formula; case; method; electron effective mass [m_e]; expt.
cubic perovskite BaO3Ti; +1% uniaxial strain along [001]; PBEsol+U; 0.62; unstrained BaO3Ti (P4mm): electron mass 6.5 m_e